{"compound": "HgMg₃Te₄", "space_group": "P4̄3m, no. 215", "method": "r2SCAN's bands and phonons, by Fröhlich's formula", "Fröhlich parameter max(αe, αh) with r²SCAN phonons": 1.6}
{"compound": "CuZn2AlSe4", "space_group": "I-42m", "method": "r2SCAN's bands and phonons, by Fröhlich's formula", "Fröhlich parameter max(αe, αh) with r²SCAN phonons": 0.7}